Compound, Symmetry, System, Functional, Remark, Result, experimental value
EuAuAs, P63/mmc, "(11-20) surface, 4.4 Å film", HSE06, -, largest spin moment on one atom 6.941 μB, -
Sc7NiCl12 (scandium nickel chloride), "R-3, #148", "neutral Sc_i center, 40-atom supercell", r2SCAN, -, largest spin moment on one atom 0.579 μB, -
delafossite CuGaO2, R-3m, "Mo substituting for Cu, 14.3% Mo", r2SCAN+rVV10, doubtful: the result may have an error that comes from the set-up or the analysis, largest spin moment on one atom 2.389 μB, -
RbCrSe2 (rubidium chromium selenide), "R3m, #160", -, LDA, -, largest spin moment on one atom 3.235 μB, -
Ba2ZrCrO6, Fm-3m, -, HSE06, "doubtful: the cells may be in different spin or electronic states, so their differences needn't come from the stated change", largest spin moment on one atom 2.000 μB, -
Rb2MgCrH6 (rubidium magnesium chromium hydride), "P-3m1, #164", -, LDA+SOC, -, "largest spin moment on one atom 1.937 μB; largest orbital moment on one atom, in size 0.018 μB", -
Mo2S3Te, "Pmm2, #25", "Fe_Mo center (site 4 of 4), 1-in-8 replacement", vdW-DF-C09, -, largest spin moment on one atom 1.885 μB, -
VCl3 (vanadium chloride), "P-31m, #162", -, HSE06+D3, -, largest spin moment on one atom 1.887 μB, -
FeSbSe, "P21/c, #14", "(001) facet, film thickness 11.3 Å", r2SCAN+rVV10, -, largest spin moment on one atom 2.828 μB, -
Ti3AuN (titanium gold nitride), "Pm-3m, #221", -, HSE06, -, largest spin moment on one atom 0.286 μB, -
In2S2Se, -, "Sb_Se center in a sheet, dopant: Sb, 11.1%", HISS, -, largest spin moment on one atom 0.354 μB, -
Gd2O3 (gadolinium oxide), -, "(11-20) surface slab, thickness ≈ 7 Å, Ga substituted for the outermost Gd", HSE06, -, largest spin moment on one atom 6.843 μB, -
CuNb2O6 (copper niobium oxide), "P-1, #2", "(100) facet, film thickness 3.6 Å", HSE06, not the ground state, largest spin moment on one atom 0.758 μB, -
Sr3ScCrO6 (strontium scandium chromium oxide), "R-3c, #167", -, PBEsol+U, not the ground state, largest spin moment on one atom 2.439 μB, -
Ti2VS4Te2, "C2/m, #12", -, HSE06+D3(BJ), -, largest spin moment on one atom 1.750 μB, -
BaMnF4 (barium manganese fluoride), "Cmc21, #36", -, LDA+U, not the ground state, largest spin moment on one atom 4.657 μB, "ordered moment 4.8 μB (for Mn, neutron diffraction)"
RbSmC2O6, "C2/c, #15", -, r2SCAN, -, largest spin moment on one atom 4.855 μB, -
Mg3MoO6 (magnesium molybdenum oxide), "R-3, #148", "neutral Mg_i center, 40-atom supercell", r2SCAN+rVV10, "doubtful: differences from other cells or methods may come from unequal k-meshes, smearings or other settings", largest spin moment on one atom 0.556 μB, -
HfV2MoO10 (hafnium vanadium molybdenum oxide), "Pmn21, #31", "Ti_V center (site 2 of 2), 1-in-4 replacement", TASK, -, largest spin moment on one atom 0.165 μB, -
Bi2Sb4S4Te5, -, "Ge_Bi center (next to 2 S and 4 Te) in a sheet, 1-in-4 replacement", r2SCAN, -, largest spin moment on one atom 0.124 μB, -
SrCuF4 (strontium copper fluoride), "I4/mcm, #140", -, AM05, -, largest spin moment on one atom 0.000 μB, -
Li2BF5, "Fddd, #70", "Ge_B center, 1-in-4 replacement", r2SCAN, doubtful: two programs disagree under PBEsol, largest spin moment on one atom 0.384 μB, -
PbMn2Cl6 (lead manganese chloride), "P-31m, #162", "(10-11) facet, film thickness 12.4 Å", r2SCAN, -, largest spin moment on one atom 4.542 μB, -
SrV3O8 (strontium vanadium oxide), "C2/m, #12", "(110) facet, film thickness 9.3 Å", PBEsol, -, largest spin moment on one atom 0.562 μB, -
NiPbF6 (nickel lead fluoride), "R-3, #148", -, r2SCAN, -, largest spin moment on one atom 1.745 μB, -
NdO2, C2/m, -, r2SCAN, -, largest spin moment on one atom 2.679 μB, -
SrV2P4O14, "P-1, #2", -, TASK, -, largest spin moment on one atom 1.986 μB, -
PuI3, Cmcm, "sheet, 1 layer", MVS, -, largest spin moment on one atom 4.995 μB, -
škáchaite (CaCoC2O6), -, -, r2SCAN+rVV10, -, largest spin moment on one atom 2.678 μB, -
K2AuMnBr6 (potassium gold manganese bromide), "P-1, #2", -, r2SCAN, -, largest spin moment on one atom 3.971 μB, -
SrMn2F6, C2/m, "(010) surface, 6.1 Å film", r2SCAN, not the ground state, largest spin moment on one atom 4.430 μB, -
H2Cu3O2F4, "P21/c, #14", -, r2SCAN+D3(BJ), not the ground state, largest spin moment on one atom 0.759 μB, -